Task: estimate the DFT (r2SCAN) result for IrCa3Si3 [No. 63].
Answer: E_f -0.69 eV/atom

Q: What does DFT (r2SCAN) give for Al8Ga2Cr [No. 12]?
A: The PDOS(E_F) of chromium 3d orbitals per eV per atom of Cr is 0.69, the PDOS(E_F) of gallium 4s orbitals per eV per atom of Ga is 0.099, the PDOS(E_F) of gallium 4p orbitals per eV per atom of Ga is 0.24 and the PDOS(E_F) of aluminum 3p orbitals per eV per atom of Al is 0.20.

Q: What does DFT (r2SCAN) give for In2AuBa [No. 63]?
A: The volume is 28.7 Å³/atom.

Q: What does r2SCAN+rVV10 give for C10H11NO2 [No. 2]?
A: The conduction-band effective mass is 5.20 mₑ.

Task: estimate the DFT (r2SCAN) result for AlZn2Cu8 [No. 71].
Answer: g(E_F) 0.32 per eV per atom

Q: What does DFT (r2SCAN) give for Pd2RhSc [No. 123]?
A: The average interband contribution to Im(ε) in the 800–2500 nm range is 33.

Q: What does DFT (r2SCAN) give for TaInMg2O6 [No. 146]?
A: The number of electrons in occupied 2p states per O atom is 5.1 and the centre of gravity of the occupied O 2p states with respect to the top of the valence band is -1.94 eV.

Q: What does r2SCAN+rVV10 give for CaTlSBr [No. 160]?
A: The basal-plane hole effective mass is 1.2 mₑ and the c-axis hole mass m_h,c is 0.33 mₑ.